Calculated properties

We ran PET-OMat-S (machine-learned potential) on RuCu2Al6 [P-3m1, no. 164] and found that its C44 is 35.62 GPa, its Poisson's ratio (Hill) is 0.340, its longitudinal sound speed in the polycrystalline material is 5.810 km/s, its transverse sound velocity v_t of the polycrystalline aggregate is 2.858 km/s and its Debye characteristic temperature from elastic data is 376.0 K.

When Y3AlO6 [Cm, no. 8] is calculated with MACE-MPA-0+D3(BJ) (machine-learned potential), the bulk modulus B_0 is 75 GPa.

We ran HSEsol on a two-dimensional crystal of GeS (germanium monosulfide) (-1.2% uniaxial strain in its plane, at right angles to a shortest lattice vector) (remark: doubtful: the step to a band edge, which was taken from another method's bands, may not hold here) and found that its theoretical bandgap is 1.9 eV.

When BaSr2Nb3O9 [P4/mmm, no. 123] is calculated with SevenNet-0 (machine-learned potential), the atomic volume is 14 Å3/atom.

We ran DFT (PBEsol) on NaLiTa2O6 [R3] and found that its atomic volume is 11 Å3/atom.

We ran PET-OMat-S (machine-learned potential) on ordered InP0.5As0.5 [R3m, no. 160] (-3% biaxial strain in the (0001) plane) and found that its atomic volume is 27 Å3/atom.

When ordered Sn0.5Ge0.5S2 [P2/m, no. 10] is calculated with PBE0@PBE, the theoretical lowest direct bandgap is 2.425 eV.

When wurtzite AlSb [P63mc] is calculated with rev-vdW-DF2, the reciprocal of the direction-averaged inverse hole effective mass is 0.200 mₑ, the G_Hill is 27.69 GPa, the aggregate Young's modulus Y (VRH) is 70.36 GPa, the C11 is 92.03 GPa and the C12 is 35.40 GPa. Experiment gives AlSb (F-43m) a hole mass of 0.4 m_e (mean value), a shear modulus of 33 GPa (polycrystal, 298 K) and a Young's modulus of 83 GPa (polycrystal, 298 K).